Computed values

amorphous In-Ga-Zn oxide (In:Ga:Zn = 3:1:1), nearest metal to an H on metal at an O vacancy holding one H (charge -1; with two electrons trapped on metals) / LAK ΔSCF on r2SCAN geometries (remark: not checked against measurements; a learned potential made the glass; without the cell's charged background, about 0.2 eV higher per unit of positive charge; most sites may ionize in a larger cell; some sites aren't minima in HSE06; some sites include a lasting rearrangement of the glass; most sites are probably less stable than at charge +1) / core-level Zn 2p binding-energy shift (relative to its element's mean in the defect-free film, mean over 14 sites where that is Zn): -0.02 eV / core-level Zn 2p binding-energy shift (relative to its element's mean in the defect-free film, lowest of 14 sites where that is Zn): -0.39 eV / core-level Zn 2p binding-energy shift (relative to its element's mean in the defect-free film, highest of 14 sites where that is Zn): 0.86 eV / core-level Zn 2p binding-energy shift (relative to its element's mean in the defect-free film, mean over the 9 sites where it's bonded to 3 O and 1 H): -0.02 eV / core-level Zn 2p binding-energy shift (relative to its element's mean in the defect-free film, mean over the 4 sites where it's bonded to 4 O and 1 H): -0.02 eV
amorphous 5:1:6 indium-gallium-zinc oxide, Zn atom (with a share of the trapped electrons; neighbours O at 1.95, 1.97 and 2.12 Å; nearest metal Zn at 2.60 Å; 1.74 Å from the defect) at an O vacancy (charge 0; the missing O was bonded to 4 Zn; nearest metals Zn at 1.5 Å, Zn at 1.6 Å, Zn at 1.7 Å, Zn at 2.9 Å and Zn at 3.2 Å) / HSE06 ΔSCF on r2SCAN geometries (remark: not checked against measurements; a learned potential made the glass) / core-level Zn 2p binding-energy shift (relative to its element's mean in the defect-free film): -0.31 eV
amorphous In-Zn-O with In:Zn = 2:1, nearest metal to an H on metal at an O vacancy holding one H (charge +1) / LAK ΔSCF on r2SCAN geometries (remark: not checked against measurements; a learned potential made the glass; without the cell's charged background, about 0.2 eV higher per unit of positive charge; some sites include a lasting rearrangement of the glass) / core-level Zn 2p binding-energy shift (relative to its element's mean in the defect-free film, mean over 7 sites where that is Zn): 0.35 eV / core-level Zn 2p binding-energy shift (relative to its element's mean in the defect-free film, lowest of 7 sites where that is Zn): 0.00 eV / core-level Zn 2p binding-energy shift (relative to its element's mean in the defect-free film, highest of 7 sites where that is Zn): 0.87 eV
amorphous 1:3:6 indium-gallium-zinc oxide, Zn atom (with a share of the trapped electrons; neighbours O at 1.97, 2.08 and 2.12 Å; nearest metal In at 2.59 Å; 4.32 Å from the defect) at interstitial H (charge -1; as a hydroxyl; nearest metals Zn at 2.4 Å, Zn at 2.4 Å, Ga at 2.6 Å, In at 2.7 Å and Ga at 3.0 Å) / r2SCAN ΔSCF (remark: not checked against measurements; a learned potential made the glass; metals trap two of the electrons, and in HSE06 such forms are almost never as stable as charge +1; includes a lasting rearrangement of the glass; without the cell's charged background, about 0.2 eV higher per unit of positive charge) / core-level Zn 2p binding-energy shift (relative to its element's mean in the defect-free film): -0.12 eV
amorphous In-Zn-O with In:Zn = 1:2, Zn atom (neighbours O at 1.93, 1.95 and 1.98 Å; H at 1.87 Å; nearest metal Zn at 2.91 Å; 1.87 Å from the defect) at interstitial H (charge -1; as H on metal; nearest metals Zn at 1.9 Å, In at 1.9 Å, Zn at 1.9 Å, Zn at 3.2 Å and Zn at 3.2 Å) / LAK ΔSCF on r2SCAN geometries (remark: not checked against measurements; a learned potential made the glass; usually not the lowest form at this charge; includes a lasting rearrangement of the glass; without the cell's charged background, about 0.2 eV higher per unit of positive charge) / core-level Zn 2p binding-energy shift (relative to its element's mean in the defect-free film): 0.23 eV
amorphous In-Zn-O with In:Zn = 1:3, Zn atom (neighbours O at 1.80, 1.86 and 2.05 Å; nearest metal Zn at 3.01 Å; 2.32 Å from the defect) at an O vacancy (charge +2; the missing O was bonded to 1 In and 3 Zn; nearest metals Zn at 2.3 Å, Zn at 2.3 Å, Zn at 2.5 Å, In at 2.5 Å and Zn at 3.1 Å) / r2SCAN ΔSCF (remark: not checked against measurements; a learned potential made the glass; includes a lasting rearrangement of the glass; without the cell's charged background, about 0.2 eV higher per unit of positive charge) / core-level Zn 2p binding-energy shift (relative to its element's mean in the defect-free film): 0.52 eV
amorphous 1:1:4 indium-gallium-zinc oxide, Zn atom (neighbours O at 1.92, 1.93, 1.97 and 1.99 Å; nearest metal Zn at 2.90 Å; 2.46 Å from the defect) at interstitial H (charge +1; as a hydroxyl; nearest metals Zn at 2.4 Å, Zn at 2.5 Å, Zn at 2.5 Å, Zn at 2.7 Å and In at 3.2 Å) / r2SCAN ΔSCF (remark: not checked against measurements; a learned potential made the glass; without the cell's charged background, about 0.2 eV higher per unit of positive charge) / core-level Zn 2p binding-energy shift (relative to its element's mean in the defect-free film): 0.10 eV
amorphous Ga-Zn-O with Ga:Zn = 1:5, Zn atom (with a share of the trapped electrons; neighbours O at 2.01, 2.07 and 2.16 Å; nearest metal Zn at 2.44 Å; 1.72 Å from the defect) at an O vacancy (charge 0; the missing O was bonded to 4 Zn; nearest metals Zn at 1.5 Å, Zn at 1.7 Å, Zn at 2.4 Å, Zn at 2.9 Å and Zn at 3.0 Å) / HSE06 ΔSCF on r2SCAN geometries (remark: not checked against measurements; a learned potential made the glass; includes a lasting rearrangement of the glass) / core-level Zn 2p binding-energy shift (relative to its element's mean in the defect-free film): -0.46 eV
amorphous Ga-Zn-O with Ga:Zn = 1:2, Zn atom (with a share of the trapped electrons; neighbours O at 1.97, 2.09 and 2.10 Å; nearest metal Zn at 2.43 Å; 1.48 Å from the defect) at an O vacancy with one H 2.6 Å away (charge -1; as H on metal; the missing O was bonded to 4 Zn; the metals nearest to the vacant site are Zn at 1.5 Å, Zn at 1.6 Å, Zn at 1.8 Å, Zn at 2.1 Å and Zn at 3.5 Å) / LAK ΔSCF on r2SCAN geometries (remark: not checked against measurements; a learned potential made the glass; metals trap two of the electrons, and in HSE06 such forms are almost never as stable as charge +1; without the cell's charged background, about 0.2 eV higher per unit of positive charge) / core-level Zn 2p binding-energy shift (relative to its element's mean in the defect-free film): 0.03 eV
amorphous 1:2:1 indium-gallium-zinc oxide, Zn atom (neighbours O at 1.94, 1.95, 1.96 and 2.06 Å; nearest metal Ga at 2.98 Å), defect-free quenched configuration #7 / r2SCAN ΔSCF (remark: not checked against measurements; a learned potential made the glass) / core-level Zn 2p binding-energy shift (relative to its element's mean in the defect-free film): -0.12 eV
amorphous In-Zn-O with In:Zn = 1:1, Zn atom (neighbours O at 1.97, 2.04 and 2.04 Å; H at 1.58 Å; nearest metal Zn at 2.76 Å; 1.58 Å from the defect) at an O vacancy holding one H (charge -1; as H on metal; the missing O was bonded to 1 In and 2 Zn; nearest metals Zn at 1.8 Å, In at 2.4 Å, Zn at 2.4 Å, In at 3.4 Å and Zn at 3.7 Å) / HSE06 ΔSCF on r2SCAN geometries (remark: not checked against measurements; a learned potential made the glass; it may ionize in a larger cell; metals trap two of the electrons, and in HSE06 such forms are almost never as stable as charge +1; without the cell's charged background, about 0.2 eV higher per unit of positive charge) / core-level Zn 2p binding-energy shift (relative to its element's mean in the defect-free film): 0.16 eV
non-crystalline Al2O3 layer over a non-crystalline InGaZn4O7 underlayer, Zn atom (bonded to 4 O at 1.94 to 2.14 Å; 2.8 Å from the defect's centre; 0.4 Å into the amorphous InGaZn4O7 from the interface) at an O vacancy with added F (charge +1; 1.0 Å into the amorphous InGaZn4O7 from the interface) in a stack / HSE06 ΔSCF (remark: atoms' shifts narrowly missed their lab check; one small model of the interface; includes a wider rearrangement of the stack) / core-level Zn 2p binding-energy shift (relative to the mean line inside the amorphous InGaZn4O7 without the defect): 1.18 eV
amorphous In-Ga-Zn oxide (In:Ga:Zn = 3:2:1), Zn atom (neighbours O at 2.00, 2.05, 2.06 and 2.09 Å; H at 1.70 Å; nearest metal Ga at 3.07 Å; 1.7 Å from the defect) at interstitial H (charge -1; as H on metal; nearest metals Zn at 1.7 Å, Zn at 1.8 Å, Ga at 3.1 Å, Zn at 3.1 Å and Ga at 3.2 Å) / HSE06 ΔSCF on r2SCAN geometries (remark: not checked against measurements; a learned potential made the glass; usually not the lowest form at this charge; without the cell's charged background, about 0.2 eV higher per unit of positive charge) / core-level Zn 2p binding-energy shift (relative to its element's mean in the defect-free film): -0.42 eV
cubic zinc(II) sulfide, pair made of an interstitial H atom and an interstitial H atom (H_{i}–H_{i}), charge 0, atom: Zn with 4 S at 2.32 to 2.34 Å, 4.4 Å from the defect / r2SCAN ΔSCF (remark: such values missed their lab check, which had only other elements) / core-level Zn 2p binding-energy shift (relative to the perfect crystal): -0.03 eV / initial-state part of the Zn 2p shift (relative to the perfect crystal): -0.02 eV / final-state (screening) part of the Zn 2p shift (relative to the perfect crystal): -0.01 eV
amorphous 10:1:1 indium-gallium-zinc oxide, Zn atom (neighbours O at 1.89, 1.98, 1.99 and 1.99 Å; nearest metal In at 3.03 Å), defect-free quenched configuration #7 / HSE06 ΔSCF on r2SCAN geometries (remark: not checked against measurements; a learned potential made the glass) / core-level Zn 2p binding-energy shift (relative to its element's mean in the defect-free film): 0.34 eV
amorphous In-Zn oxide (In:Zn = 1:5), Zn atom (neighbours O at 1.95, 2.02 and 2.05 Å; H at 1.62 Å; nearest metal Zn at 3.09 Å; 1.62 Å from the defect) at two interstitial H from a split H2 (charge 0; as one H on metal and a hydroxyl; the metals nearest to either H are Zn at 1.6 Å, Zn at 2.4 Å, Zn at 2.5 Å, In at 2.6 Å and In at 2.7 Å) / LAK ΔSCF on r2SCAN geometries (remark: not checked against measurements; a learned potential made the glass; includes a lasting rearrangement of the glass) / core-level Zn 2p binding-energy shift (relative to its element's mean in the defect-free film): 0.14 eV
amorphous In-Ga-Zn oxide (In:Ga:Zn = 2:1:1), Zn atom (neighbours O at 1.96, 2.02, 2.03 and 2.29 Å; H at 1.84 Å; nearest metal Ga at 2.88 Å; 1.77 Å from the defect) at an O vacancy holding one H (charge +1; as H on metal; the missing O was bonded to 1 In, 2 Ga and 1 Zn; nearest metals Ga at 1.8 Å, Zn at 1.8 Å, In at 2.2 Å, Ga at 2.9 Å and In at 3.7 Å) / r2SCAN ΔSCF (remark: not checked against measurements; a learned potential made the glass; without the cell's charged background, about 0.2 eV higher per unit of positive charge) / core-level Zn 2p binding-energy shift (relative to its element's mean in the defect-free film): 0.41 eV
amorphous 1:3:2 indium-gallium-zinc oxide, Zn atom (with a share of the trapped electrons; neighbours O at 1.94, 1.98 and 2.09 Å; nearest metal In at 2.59 Å; 1.91 Å from the defect) at an O vacancy (charge 0; the missing O was bonded to 2 In, 1 Ga and 1 Zn; nearest metals In at 1.8 Å, Zn at 1.9 Å, In at 2.3 Å, Zn at 3.2 Å and Ga at 3.2 Å) / LAK ΔSCF on r2SCAN geometries (remark: not checked against measurements; a learned potential made the glass; includes a lasting rearrangement of the glass) / core-level Zn 2p binding-energy shift (relative to its element's mean in the defect-free film): -0.42 eV
amorphous InGaZnO4 of low density (5.53 g/cm³), Zn atom (neighbours O at 1.91, 1.96, 1.98 and 2.18 Å; nearest metal Ga at 2.78 Å; 3.26 Å from the defect) at an O vacancy (charge +2; the missing O was bonded to 1 In, 1 Ga and 2 Zn; nearest metals Zn at 1.5 Å, Ga at 2.3 Å, In at 2.4 Å, Ga at 3.2 Å and Zn at 3.3 Å) / LAK ΔSCF on r2SCAN geometries (remark: not checked against measurements; a learned potential made the glass; without the cell's charged background, about 0.2 eV higher per unit of positive charge) / core-level Zn 2p binding-energy shift (relative to its element's mean in the defect-free film): -0.22 eV
amorphous Ga-Zn-O with Ga:Zn = 5:1, Zn atom (neighbours O at 1.88, 1.91 and 2.03 Å; nearest metal Ga at 3.14 Å; 2.59 Å from the defect) at an O vacancy (charge +2; the missing O was bonded to 2 Ga and 1 Zn; nearest metals Ga at 2.1 Å, Ga at 2.5 Å, Zn at 2.6 Å, Ga at 2.9 Å and Ga at 3.3 Å) / LAK ΔSCF on r2SCAN geometries (remark: not checked against measurements; a learned potential made the glass; includes a lasting rearrangement of the glass; without the cell's charged background, about 0.2 eV higher per unit of positive charge) / core-level Zn 2p binding-energy shift (relative to its element's mean in the defect-free film): 0.78 eV